| compound | system | functional | remark | transition level above valence band of monolayer WS2 (+2/+1) [eV] |
|---|---|---|---|---|
| O vacancy near the a-HfO2/monolayer-WS2 interface | 3-coordinated site (all Hf) in amorphous HfO2, 3.2 Å away from interface 1 | HISS | one site in one model; a lower structure may be missing; the same calculation in HSE06 missed its lab check | 1.76 |